First-principles data

- the gas-phase reaction SiCl3(CH2CH2CH3) + Si(NH2)(OSiH3)3 → SiCl2(NH2)(CH2CH2CH3) + SiCl(OSiH3)3, second reactant: a molecular model of an amino group on oxide; surface modeled: silicon oxynitride: transition-state theory with Eckart tunneling on r²SCAN-D4//ωB97X-D3(BJ) (remark: not checked against measurements; another path may be far faster) base-10 logarithm of the limiting high-pressure rate constant k_∞ in cm³ molecule⁻¹ s⁻¹ at 100 °C -26.1, base-10 logarithm of the limiting high-pressure rate constant k_∞ in cm³ molecule⁻¹ s⁻¹ at 200 °C -24.6, base-10 logarithm of the limiting high-pressure rate constant k_∞ in cm³ molecule⁻¹ s⁻¹ at 300 °C -23.5, base-10 logarithm of the limiting high-pressure rate constant k_∞ in cm³ molecule⁻¹ s⁻¹ at 400 °C -22.7
- the gas-phase reaction RuO4 + Si(OH)(NH2)3 → RuO3(OSi(NH2)3)(OH), second reactant: a molecular model of a silanol on nitride; surface modeled: silicon nitride: transition-state theory with Eckart tunneling on PBE0-D3(BJ)//ωB97X-D3(BJ) (remark: not checked against measurements) base-10 logarithm of the limiting high-pressure rate constant k_∞ in cm³ molecule⁻¹ s⁻¹ at 100 °C -30.0, base-10 logarithm of the limiting high-pressure rate constant k_∞ in cm³ molecule⁻¹ s⁻¹ at 200 °C -26.9, base-10 logarithm of the limiting high-pressure rate constant k_∞ in cm³ molecule⁻¹ s⁻¹ at 300 °C -24.8, base-10 logarithm of the limiting high-pressure rate constant k_∞ in cm³ molecule⁻¹ s⁻¹ at 400 °C -23.3